Computed values

Within r2SCAN+D3(BJ)-ATM+SOC, ordered Mo3Mg0.5Cd0.5 (Pm-3, cubic) (1 + 1 superlattice) is found to have a cell volume per atom of 15.9 A^3/atom.

ZnRuMg (Amm2, orthorhombic) was studied in PET-OMat-S (machine-learned potential), where its cell volume per atom equals 15.1 A^3/atom.

SnPb5Se6 (P4/mmm, tetragonal) was studied in r2SCAN, where its cell volume per atom equals 29.1 A^3/atom.

AgGaSeS (Pmm2) (1 + 1 superlattice) was studied in HSE06, where its cell volume per atom equals 23.3 A^3/atom.